rev-vdW-DF2 run on H-terminated Ge(100)-(2×1) (one H per dimer atom), ordered monolayer of the alkene C12H7F17 (Ge-H* + R-CH=CH2 → Ge-CH2CH2R*, R = 1H,1H,2H,2H-perfluorodecyl), 3.13 molecules per square nanometre, with 2 in the computational cell (remark: this kind of calculation missed its lab check) finished: monolayer thickness (from the uncoated surface's top atom to the molecules', not counting H) = 13.2 Å
rev-vdW-DF2 run on clean Ru(0001) single-crystal surface, ordered monolayer of the thiol C12H26S (R-SH → RS* + ½ H2, R = dodecyl), 4.54 molecules per square nanometre, with 2 in the computational cell (remark: this kind of calculation missed its lab check) finished: monolayer thickness (from the uncoated surface's top atom to the molecules', not counting H) = 14.0 Å
rev-vdW-DF2 run on 4H-SiC(0001), with one OH on each top Si atom, ordered monolayer of the aminosilane C22H49NSi (O-H* + R-SiMe2(NMe2) → O-SiMe2R* + HNMe2, R = octadecyl), 3.05 molecules per square nanometre, with 1 in the computational cell (remark: this kind of calculation missed its lab check; on the hexagonally stacked one of this polytype's two terraces) finished: monolayer thickness (from the uncoated surface's top atom to the molecules', not counting H) = 16.5 Å
rev-vdW-DF2 run on clean Cu(111) single-crystal surface, ordered monolayer of the carboxylic acid C7H5F9O2 (R-COOH → RCOO* + ½ H2, R = 1H,1H,2H,2H-perfluorohexyl), 3.64 molecules per square nanometre, with 2 in the computational cell (remark: this kind of calculation missed its lab check) finished: monolayer thickness (from the uncoated surface's top atom to the molecules', not counting H) = 10.5 Å
rev-vdW-DF2 run on Si(100)-(2×1), with one H on each dimer atom, ordered monolayer of the alkyne C12H5F17 (Si-H* + R-C≡CH → Si-CH=CHR*, R = 1H,1H,2H,2H-perfluorodecyl), 2.26 molecules per nm², 2 per cell (remark: this kind of calculation missed its lab check) finished: monolayer thickness (from the uncoated surface's top atom to the molecules', not counting H) = 11.5 Å
rev-vdW-DF2 run on bare anatase TiO2(101), ordered monolayer of the amine C12H27N (R-NH2 → RNH2*, R = dodecyl), 2.58 molecules per nm², 1 per cell (remark: this kind of calculation missed its lab check) finished: monolayer thickness (from the uncoated surface's top atom to the molecules', not counting H) = 8.2 Å
rev-vdW-DF2 run on clean (100) facet of TiN, ordered monolayer of the phosphonic acid C12H27O3P (R-PO(OH)2 → RPO3H* + ½ H2, R = dodecyl), 3.2 molecules per square nanometre, with 2 in the computational cell (remark: this kind of calculation missed its lab check) finished: monolayer thickness (from the uncoated surface's top atom to the molecules', not counting H) = 12.0 Å
rev-vdW-DF2 run on clean Ta(110) single-crystal surface, ordered monolayer of the thiol C6H6S (R-SH → RS* + ½ H2, R = phenyl), 5.21 molecules per square nanometre, with 2 in the computational cell (remark: this kind of calculation missed its lab check) finished: monolayer thickness (from the uncoated surface's top atom to the molecules', not counting H) = 6.2 Å